La2AuGe in P4/mmm was studied in HSE06, where its near-Fermi-level density of states (DOS, window half-width ≈ 0.4 eV) equals 0.600 states/eV per atom.